Simulation summary

Q: What does transition-state theory on HSE06-D3(BJ)//r2SCAN+rVV10 give for the reaction [C5H7O2]* + HfCp2Cl2 → Cl* + [C5H7O2]Hf(C5H5)2Cl (HfCp2Cl2 = dichlorobis(cyclopentadienyl)hafnium) at a full inhibitor layer of acetylacetone (enol) (bound by Hacac + NH2* → C5H7O2* + NH3; 3.4 per nm²), less one molecule per cell, on amorphous Si<sub>3</sub>N<sub>4</sub> surface with 4.3 NH<sub>2</sub> nm⁻² and 4.3 NH nm⁻² (cell footprint 1.16 nm², gas pressure set to 10 Pa) (remark: not checked against measurements; a higher saddle may lie on the way; from a constrained structure, not a true saddle; its edge-sharing tetrahedra may be unusually reactive; one patch of a glass that a learned potential made; the slab has a lower form; with estimated vibrations)?
A: The lg(k/s⁻¹) for the reaction starting from the adsorbed state, 250 °C is -26.5.

Q: What does transition-state theory on rev-vdW-DF2//r2SCAN+rVV10 give for the reaction Hf(NMe2)4 → Hf(NMe2)3* + NMe2* (Hf(NMe2)4 = tetrakis(dimethylamido)hafnium) at a full inhibitor layer of methanesulfonic acid (bound by MeSO3H → CH3SO3* + ½ H2; 5.7 per nm²), less one molecule per cell, on clean (0001) facet of Ru (cell footprint 1.57 nm², gas pressure set to 10 Pa) (remark: not checked against measurements; from a constrained structure, not a true saddle; with estimated vibrations)?
A: The lg(k/s⁻¹) for the reaction starting from the adsorbed state, 250 °C is -35.1.

Task: estimate the transition-state theory on optB88-vdW//r2SCAN+rVV10 result for the reaction O-[C3H9Si]* + Hf(MeCp)2Me2 → O-Hf(MeCp)2Me* + [C3H9Si]Me (Hf(MeCp)2Me2 = dimethylbis(methylcyclopentadienyl)hafnium) at a full inhibitor layer of (dimethylamino)trimethylsilane (bound by SiMe3(NMe2) + H* → SiC3H9* + C2H7N; 2.8 per nm²), less one molecule per cell, on a-SiO<sub>2</sub> with a surface OH coverage of 4.1 per nm² (cell footprint 1.45 nm², gas pressure set to 10 Pa) (remark: not checked against measurements; a higher saddle may lie on the way; from a constrained structure, not a true saddle; one patch of a glass that a learned potential made; the slab has a lower form; with estimated vibrations).
Answer: lg(k/s⁻¹) for the reaction starting from the adsorbed state, 250 °C -21.3

Task: estimate the transition-state theory on rev-vdW-DF2//r2SCAN+rVV10 result for the reaction O-[C4H12NSi]* + HfCp(NMe2)3 → O-Hf(C5H5)(NMe2)2* + [C4H12NSi]NMe2 (HfCp(NMe2)3 = (cyclopentadienyl)tris(dimethylamido)hafnium) at a full inhibitor layer of bis(dimethylamino)dimethylsilane (bound by SiMe2(NMe2)2 + H* → SiC4H12N* + C2H7N; 1.7 per nm²), less one molecule per cell, on a-HfO<sub>2</sub> with a surface OH coverage of 6.7 per nm² (cell footprint 1.19 nm², gas pressure set to 10 Pa) (remark: not checked against measurements; from a constrained structure, not a true saddle; one patch of a glass that a learned potential made; with estimated vibrations).
Answer: lg(k/s⁻¹) for the reaction starting from the adsorbed state, 250 °C -11.3

Task: estimate the transition-state theory on optB88-vdW//r2SCAN+rVV10 result for the reaction O-H* + MoO2Cl2 → O-MoO2Cl* + HCl at a full inhibitor layer of CF3C2H4SH (bound by CF3C2H4SH + OH* → C3H4SF3* + H2O; 2.7 per nm²) on amorphous Al2O3 with 7.2 OH per nm² (1.11 nm² cell, gas at 10 Pa) (remark: not checked against measurements; an unconfirmed saddle; one patch of a glass that a learned potential made; the slab has a lower form; with estimated vibrations).
Answer: lg(k/s⁻¹) for the reaction starting from the adsorbed state, 400 °C 3.0

Task: estimate the transition-state theory on rev-vdW-DF2//r2SCAN+rVV10 result for the reaction Mo(NtBu)2(NMe2)2 → Mo(NtBu)(NMe2)2* + NtBu* (Mo(NtBu)2(NMe2)2 = bis(tert-butylimido)bis(dimethylamido)molybdenum) at a full inhibitor layer of pyridine (bound by pyridine → C5H4N* + ½ H2; 4.6 per nm²), less one molecule per cell, on clean (110) facet of Mo (cell footprint 1.54 nm², gas pressure set to 10 Pa) (remark: not checked against measurements; from a constrained structure, not a true saddle; its electronic state is in doubt; the inhibitors move aside, over an unknown barrier; with estimated vibrations).
Answer: lg(k/s⁻¹) for the reaction starting from the adsorbed state, 250 °C -38.2

Q: What does transition-state theory on rev-vdW-DF2//r2SCAN+rVV10 give for the reaction AlMe2(OiPr) → C5H12AlO* + H* (by C-H scission; AlMe2(OiPr) = isopropoxodimethylaluminium) at a full inhibitor layer of acetic acid (bound by AcOH → C2H3O2* + ½ H2; 6.7 per nm²) on clean (111) facet of Cu (cell footprint 1.48 nm², gas pressure set to 10 Pa) (remark: not checked against measurements; the inhibitors move aside, over an unknown barrier; with estimated vibrations)?
A: The lg(k/s⁻¹) for the reaction starting from the adsorbed state, 250 °C is -3.3.

Task: estimate the transition-state theory on rev-vdW-DF2//r2SCAN+rVV10 result for the reaction Hf(NMe2)4 → Hf(NMe2)3* + NMe2* (Hf(NMe2)4 = tetrakis(dimethylamido)hafnium) at a full inhibitor layer of 1-hexyne (bound by BuCCH → C6H9* + ½ H2; 5.4 per nm²) on clean (110) facet of W (cell footprint 1.48 nm², gas pressure set to 10 Pa) (remark: not checked against measurements; from a constrained structure, not a true saddle; with estimated vibrations).
Answer: lg(k/s⁻¹) for the reaction starting from the adsorbed state, 250 °C -52.5